formula, symmetry, case, method, remark, result
zirconium orthosilicate, #141, "V_O center, in its lowest form at each charge", HSE06, the supercell may bias an open shell's anisotropy; not checked against measurements, "slope of the formation energy with tensile biaxial strain in the (001) plane (charge -1, Fermi level at the valence band top) -14 meV/%; slope of the formation energy with tensile strain under uniaxial stress along [100] (charge -1, Fermi level at the valence band top, minimum over orientations) -37 meV/%; slope of the formation energy with tensile strain under uniaxial stress along [100] (charge -1, Fermi level at the valence band top, maximum over orientations) 23 meV/%"
low quartz (silicon dioxide), -, "V_O–P_Si, in its lowest form at each charge", DD-r2SCAN, the supercell may bias an open shell's anisotropy; not checked against measurements, "slope of the formation energy with tensile biaxial strain in the (001) plane (charge 0) 63 meV/%; slope of the formation energy with tensile strain under uniaxial stress along [100] (charge 0, minimum over orientations) 11 meV/%; slope of the formation energy with tensile strain under uniaxial stress along [100] (charge 0, maximum over orientations) 47 meV/%"
beta-Si3N4, P63/m, "B on Si's site next to C on N's site, in its lowest form at each charge", DD-r2SCAN, the supercell may bias an open shell's anisotropy; not checked against measurements, "slope of the formation energy with tensile biaxial strain in the (001) plane (charge -1, Fermi level at the valence band top) 11 meV/%; slope of the formation energy with tensile strain under uniaxial stress along [100] (charge -1, Fermi level at the valence band top, minimum over orientations) -3 meV/%; slope of the formation energy with tensile strain under uniaxial stress along [100] (charge -1, Fermi level at the valence band top, maximum over orientations) 11 meV/%"
HZO, #7, "V_O–V_O, an ordered alloy, in its lowest form at each charge", r²SCAN, the supercell may bias an open shell's anisotropy; not checked against measurements, "slope of the formation energy with tensile biaxial strain in the (001) plane (charge +1, Fermi level at the valence band top) 48 meV/%; slope of the formation energy with tensile strain under uniaxial stress along [100] (charge +1, Fermi level at the valence band top) -6 meV/%"
m-hafnia, -, "Mn_Hf center, in its lowest form at each charge", r²SCAN, the supercell may bias an open shell's anisotropy; not checked against measurements, "slope of the formation energy with tensile biaxial strain in the (001) plane (charge -1, Fermi level at the valence band top) 22 meV/%; slope of the formation energy with tensile strain under uniaxial stress along [100] (charge -1, Fermi level at the valence band top) -35 meV/%"
IGZO, #10, "N_O–Al_Ga, with its cations ordered, in its lowest form at each charge", HSE06, the pair may not be bound; the supercell may bias an open shell's anisotropy; not checked against measurements, slope of the formation energy with tensile biaxial strain in the (001) plane (charge 0) 12 meV/%; slope of the formation energy with tensile strain under uniaxial stress along [100] (charge 0) 8 meV/%
magnesia, #225, "Os_Mg center, in its lowest form at each charge", HSE06, the supercell may bias an open shell's anisotropy; not checked against measurements, "slope of the formation energy with tensile biaxial strain in the (001) plane (charge +1, Fermi level at the valence band top, minimum over orientations) -40 meV/%; slope of the formation energy with tensile biaxial strain in the (001) plane (charge +1, Fermi level at the valence band top, maximum over orientations) -18 meV/%; slope of the formation energy with tensile strain under uniaxial stress along [110] (charge +1, Fermi level at the valence band top, minimum over orientations) -19 meV/%; slope of the formation energy with tensile strain under uniaxial stress along [110] (charge +1, Fermi level at the valence band top, maximum over orientations) -8 meV/%"
β-Ga2O3, C2/m, "Be on Ga's site, in its lowest form at each charge", DD-r2SCAN, the supercell may bias an open shell's anisotropy; not checked against measurements, slope of the formation energy with tensile biaxial strain in the (001) plane (charge 0) 140 meV/%; slope of the formation energy with tensile strain under uniaxial stress along [100] (charge 0) 28 meV/%
bixbyite In2O3, Ia-3, "Br on O's site, in its lowest form at each charge", HSE06, the supercell may bias an open shell's anisotropy; not checked against measurements, "slope of the formation energy with tensile biaxial strain in the (001) plane (charge +2, Fermi level at the valence band top, minimum over orientations) -245 meV/%; slope of the formation energy with tensile biaxial strain in the (001) plane (charge +2, Fermi level at the valence band top, maximum over orientations) -99 meV/%; slope of the formation energy with tensile strain under uniaxial stress along [110] (charge +2, Fermi level at the valence band top, minimum over orientations) -121 meV/%; slope of the formation energy with tensile strain under uniaxial stress along [110] (charge +2, Fermi level at the valence band top, maximum over orientations) -26 meV/%"
hexagonal germania, -, "N_O center, in its lowest form at each charge", HSE06, the supercell may bias an open shell's anisotropy; not checked against measurements, "slope of the formation energy with tensile biaxial strain in the (001) plane (charge 0) -7 meV/%; slope of the formation energy with tensile strain under uniaxial stress along [100] (charge 0, minimum over orientations) -14 meV/%; slope of the formation energy with tensile strain under uniaxial stress along [100] (charge 0, maximum over orientations) 5 meV/%"
monoclinic ZrO2, P21/c, "vacancy of O next to a vacancy of O, in its lowest form at each charge", r²SCAN, the supercell may bias an open shell's anisotropy; not checked against measurements, "slope of the formation energy with tensile biaxial strain in the (001) plane (charge -1, Fermi level at the valence band top) -56 meV/%; slope of the formation energy with tensile strain under uniaxial stress along [100] (charge -1, Fermi level at the valence band top) -58 meV/%"
CaF2, Fm-3m, "vacancy of Ca next to interstitial H, in its lowest form at each charge", HSE06, the supercell may bias an open shell's anisotropy; not checked against measurements, "slope of the formation energy with tensile biaxial strain in the (001) plane (charge 0, minimum over orientations) -122 meV/%; slope of the formation energy with tensile biaxial strain in the (001) plane (charge 0, maximum over orientations) -6 meV/%; slope of the formation energy with tensile strain under uniaxial stress along [110] (charge 0, minimum over orientations) -34 meV/%; slope of the formation energy with tensile strain under uniaxial stress along [110] (charge 0, maximum over orientations) 3 meV/%"
hexagonal La2O3, P-3m1, "Al on La's site next to F on O's site, in its lowest form at each charge", r²SCAN, "the supercell may bias an open shell's anisotropy; unreliable, as a carrier is only weakly bound; not checked against measurements", "slope of the formation energy with tensile biaxial strain in the (001) plane (charge 0) 159 meV/%; slope of the formation energy with tensile strain under uniaxial stress along [100] (charge 0, minimum over orientations) 7 meV/%; slope of the formation energy with tensile strain under uniaxial stress along [100] (charge 0, maximum over orientations) 50 meV/%"
bixbyite yttria, -, "Oᵢ–Oᵢ, in its lowest form at each charge", DD-r2SCAN, the supercell may bias an open shell's anisotropy; not checked against measurements, "slope of the formation energy with tensile biaxial strain in the (001) plane (charge +1, Fermi level at the valence band top, minimum over orientations) -208 meV/%; slope of the formation energy with tensile biaxial strain in the (001) plane (charge +1, Fermi level at the valence band top, maximum over orientations) -131 meV/%; slope of the formation energy with tensile strain under uniaxial stress along [110] (charge +1, Fermi level at the valence band top, minimum over orientations) -149 meV/%; slope of the formation energy with tensile strain under uniaxial stress along [110] (charge +1, Fermi level at the valence band top, maximum over orientations) -9 meV/%"
anatase titania, -, "Mn_Ti center, in its lowest form at each charge", DD-r2SCAN, the supercell may bias an open shell's anisotropy; not checked against measurements, slope of the formation energy with tensile biaxial strain in the (001) plane (charge 0) 15 meV/%; slope of the formation energy with tensile strain under uniaxial stress along [100] (charge 0) 6 meV/%
rutile stannic oxide, #136, "Cu_Sn center, in its lowest form at each charge", HSEsol, the spin is unsure; the supercell may bias an open shell's anisotropy; not checked against measurements, slope of the formation energy with tensile biaxial strain in the (001) plane (charge 0) 72 meV/%; slope of the formation energy with tensile strain under uniaxial stress along [100] (charge 0) 14 meV/%